Calculated properties

| Formula | Symmetry | Functional | Result |
|---|---|---|---|
| Fr2NaAcBr6 | Fm-3m, #225 | r2SCAN+rVV10 | electron DOS mass m_de 0.33 m₀; effective density of states at the conduction band edge at 300 K 4.8e+18 per cm³; energy offset of the second conduction band from the first 0.51 eV; effective hole mass 2.1 m₀; density of states effective mass of holes 8.2 m₀; effective density of states in the valence band at 300 K 5.9e+20 per cm³ |
| NaCrTiO4 | Imma | r2SCAN+U | effective electron mass in the a direction 1.2 m₀; effective electron mass in the c direction 2.9 m₀; effective electron mass in the b direction 3.8 m₀ |